Calculated properties

Calculations on MgZnMo2N4 in Pm with DFT-r2SCAN yield a density of 7.17 g cm⁻³, a ΔE vs. competing phases of 24 meV atom⁻¹ and a cohesive energy Ec of 4.93 eV/atom.